In3GaN2As2 in Cm, (010) surface, 3.8 Å film
functional: DFT-PBEsol
calculated smallest direct gap: 1.827 eV